We ran DFT-r2SCAN on Ag2ScInO4 [P-3m1] (absolute temperature 600 K) and found that its ω at 50% κ_ph accumulation is 81 cm-1 and its ω at 90% κ_ph accumulation is 240 cm-1. We ran DFT-r2SCAN on Nb2Se [C2/m] (at 300 K) and found that its ω at 50% κ_ph accumulation is 70 cm-1 and its ω at 90% κ_ph accumulation is 150 cm-1. When LiCrP2O7 [P21] (at 600 K) is calculated with r2SCAN+U, the ω at 50% κ_ph accumulation is 57 cm-1 and the ω at 90% κ_ph accumulation is 176 cm-1. We ran DFT-r2SCAN on In6TeO12 [R-3] (at 600 K) and found that its ω at 50% κ_ph accumulation is 51 cm-1 and its ω at 90% κ_ph accumulation is 186 cm-1. When MnInCrO4 [Imma] (absolute temperature 600 K) is calculated with r2SCAN+U, the ω at 50% κ_ph accumulation is 61 cm-1 and the ω at 90% κ_ph accumulation is 180 cm-1. When LaMg2TaN4 [Pmn21] (at 600 K) is calculated with DFT-r2SCAN, the ω at 50% κ_ph accumulation is 49 cm-1 and the ω at 90% κ_ph accumulation is 226 cm-1. We ran DFT-r2SCAN on LaZn2PN4 [I-42m] (absolute temperature 300 K) and found that its ω at 50% κ_ph accumulation is 66 cm-1 and its ω at 90% κ_ph accumulation is 181 cm-1. When ordered Mg0.75Cd0.125Zn0.125O [P4/mmm] (absolute temperature 600 K) is calculated with DFT-r2SCAN, the ω at 50% κ_ph accumulation is 65 cm-1 and the ω at 90% κ_ph accumulation is 295 cm-1. When HfVO4 [C2/m] (absolute temperature 300 K) is calculated with r2SCAN+U, the ω at 50% κ_ph accumulation is 55 cm-1 and the ω at 90% κ_ph accumulation is 207 cm-1. When NiTaO4 [P2/c] (absolute temperature 300 K) is calculated with r2SCAN+U, the ω at 50% κ_ph accumulation is 67 cm-1 and the ω at 90% κ_ph accumulation is 242 cm-1. When Ca2TaN3 [Cmc2_1] (absolute temperature 600 K) is calculated with DFT-r2SCAN, the ω at 50% κ_ph accumulation is 60 cm-1 and the ω at 90% κ_ph accumulation is 180 cm-1. We ran DFT-r2SCAN on ReTeS [F-43m] (at 300 K) and found that its ω at 50% κ_ph accumulation is 50 cm-1 and its ω at 90% κ_ph accumulation is 96 cm-1.